DFT results

Mg3In (I4/mmm); r2SCAN meta-GGA; mean Bader basin volume V_Bader of Mg: 11.3 Å3; mean Bader basin volume V_Bader of In: 55.6 Å3
NH4VBP2O8(OH) (P2_1/c); r2SCAN+U; N-site Vzz: -0.79 ×10²¹ V/m²; electric field gradient asymmetry η at the nitrogen nucleus: 0.76; magnitude of e²qQ/h at the N site: 0.392 MHz; frequency of the uppermost N NQR line: 0.368 MHz; V-site Vzz: -8.29 ×10²¹ V/m²; electric field gradient asymmetry η at the vanadium nucleus: 0.27
KLiNpTe3 (P21/m); r2SCAN+rVV10; nearest-neighbour Li–Te distance: 2.75 Å; nearest-neighbour Np–Te distance: 2.98 Å; nearest-neighbour K–Te distance: 3.57 Å
AsS (C2/m); r2SCAN+rVV10; As-site Vzz: -22.6 ×10²¹ V/m²; electric field gradient asymmetry η at the arsenic nucleus: 0.47; magnitude of e²qQ/h at the As site: 170 MHz; frequency of the uppermost As NQR line: 88.1 MHz; S-site Vzz: -20.5 ×10²¹ V/m²; electric field gradient asymmetry η at the sulfur nucleus: 0.37